DFT results

α-cristobalite SiO2(101) with 4.9 Q³ silanols/nm², C atom (in C7H9MgO3; bonded to 2 H and 2 C) of the adsorbed product of the step O-Mg(EtCp)* + O3 → O-Mg(EtCpO3)* (earlier: Mg(EtCp)2 binds at O-H and loses EtCp as EtCpH), adsorbed at a surface density of 0.61 × 10¹⁴ per cm² by HSE06 ΔSCF on r2SCAN+rVV10 geometries (remark: not checked against measurements; the product may have lower forms) -> core-level C 1s binding-energy shift (relative to C bonded to 2 H and 2 C in gaseous Mg(EtCp)2) -0.76 eV
bare (-111) surface of monoclinic HfO2, C atom (bonded to 3 H and C; 3.8 Å above the adsorbate-free surface's top heavy atom; one of 2 alike) of intact adsorbed SiH3(NiPr2), adsorbed at a surface density of 0.76 × 10¹⁴ per cm² by PBEsol ΔSCF on r2SCAN+rVV10 geometries (remark: not checked against measurements; at best metastable, as a reacted form is lower) -> C 1s binding energy shift relative to C bonded to 3 H and C in gas-phase SiH3(NiPr2) -0.62 eV